First-principles data

TiTcO4 [I41md] by HSE06 → calculated minimum vertical gap between the valence and conduction bands 1.76 eV
Ca3Al2F12 [#230] by HSE06 → calculated minimum vertical gap between the valence and conduction bands 10.00 eV
MnSb2Se5 [#1] by r2SCAN+rVV10 → calculated minimum vertical gap between the valence and conduction bands 0.23 eV
Mo3O4F4 [#156] by HSE06 → calculated minimum vertical gap between the valence and conduction bands 3.51 eV
Ru2OBr2Cl4 [C2/m] by HSE06 → calculated minimum vertical gap between the valence and conduction bands 1.18 eV
Ba2GaO3 [#7] by r2SCAN → calculated minimum vertical gap between the valence and conduction bands 2.43 eV
W10O3N15 [#156] by HSE06 → calculated minimum vertical gap between the valence and conduction bands 0.96 eV, crystal density 11.99 g/cm^3, E_hull (compound itself excluded from the hull) 74 meV atom⁻¹
NiVO(AsO4) [#62] by r2SCAN+U → calculated minimum vertical gap between the valence and conduction bands 1.42 eV
quartz-type BPO4 [P3121] by HSE06 → calculated minimum vertical gap between the valence and conduction bands 9.47 eV, crystal density 3.02 g/cm^3, E_hull (compound itself excluded from the hull) 38 meV atom⁻¹ [expt.: density 3.069 g/cm³ (high-pressure trigonal, quartz form, X-ray density)]
ScSi3N5 [#62] by r2SCAN → calculated minimum vertical gap between the valence and conduction bands 3.18 eV
ScRh3O6 [R-3] by r2SCAN → calculated minimum vertical gap between the valence and conduction bands 1.30 eV
Sc2MoO5 [#83] by HSE06 → calculated minimum vertical gap between the valence and conduction bands 1.61 eV
AgZn2F6 [#14] by r2SCAN → calculated minimum vertical gap between the valence and conduction bands 0.90 eV
CrS [#15] by HSE06 → calculated minimum vertical gap between the valence and conduction bands 2.11 eV, crystal density 4.01 g/cm^3 [expt.: density 4.09 g/cm³ (monoclinic, theoretical density)]
CsLiFeCrV2O9 [#11] by HSE06 → calculated minimum vertical gap between the valence and conduction bands 3.30 eV
FeAl2O4 [#141] by r2SCAN+U+rVV10 → calculated minimum vertical gap between the valence and conduction bands 2.96 eV